{"formula": "TmAu3Al7", "sg": "R-3c", "xc": "r2SCAN", "optical absorption per unit volume of a small spherical particle in water between 400 and 700 nm [μm²/μm³]": 9.6, "optical absorption per unit volume of a small spherical particle in water between 700 and 1350 nm [μm²/μm³]": 3.4}
{"formula": "ordered Ba0.5Sr0.5Ni2Si", "sg": "P-6m2, hexagonal", "xc": "r2SCAN", "product of resistivity and electron mean free path along the least favourable axis [×10⁻¹⁶ Ω m²]": 289}
{"formula": "Ir3RuLa2P4", "sg": "P-4m2, tetragonal", "xc": "r2SCAN", "bulk elastic modulus [GPa]": 180}
{"formula": "Au2Cu", "sg": "I4/mmm, tetragonal", "xc": "r2SCAN", "ħω_p [eV]": 8.38, "rms electron group velocity at E_F [×10⁵ m/s]": 12.1, "ρ_0 × λ [×10⁻¹⁶ Ω m²]": 8.74, "lowest free-carrier plasma energy [eV]": 8.23, "highest plasma frequency ω_p in any direction [eV]": 8.45, "best-axis ρλ [×10⁻¹⁶ Ω m²]": 8.49}